Calculated properties

r2SCAN, intrinsic part, bands filled at 300 K run on Ta3NbTe8 (P-3m1) (remark: without its moments) finished: spin Hall conductivity (r2SCAN) = -233 ħ/e S/cm, collinear spin Hall conductivity from r2SCAN with spins parallel to the spin current = 179 ħ/e S/cm